| compound | case | method | As–O distance to the 3 nearest O neighbors [Å] | spring constant along the As–O axis for each of the 3 nearest O atoms [eV/Å²] | shortest As–Mg interatomic distance [Å] | As–Mg stretching force constant for the nearest Mg atom [eV/Å²] |
|---|---|---|---|---|---|---|
| rock-salt MgO | As in an interstitial position, charge state +3 | GGA-PBEsol | 1.81 | 15.9 | 2.21 | 16.5 |